Calculated properties

With DFT-r2SCAN, we obtain for monoclinic Ni2PtSi4(310) (space group C2/m, #12) (no spin) a surface energy of 1.63 J/m^2.
With r²SCAN+rVV10, we obtain for orthorhombic potassium tritelluride(210) (space group Pnma, #62) a surface energy of 0.27 J/m^2.
With DFT-r2SCAN, we obtain for the (11-1) surface of InRuO4 (space group P2/c) a surface energy of 1.02 J/m^2.
With DFT-r2SCAN, we obtain for inverse spinel zinc orthostannate(110) (space group Imma, #74) (remark: may be polar) a surface energy of 1.56 J/m^2.
With DFT-r2SCAN, we obtain for the (111) surface of Sc2Ir5BeB2 (space group P4/mbm) a surface energy of 2.59 J/m^2.
Calculations on the (110) surface of CuGaTeSe (space group Cc) with DFT-r2SCAN yield a surface energy of 0.43 J/m^2.
Calculations on the (101) surface of TbNiGe (space group Pnma) (no spin) with DFT-r2SCAN yield a surface energy of 1.15 J/m^2.
With r²SCAN+rVV10, we obtain for monoclinic tin tetrahydride(31-2) (space group C2/c, #15) a surface energy of 0.09 J/m^2.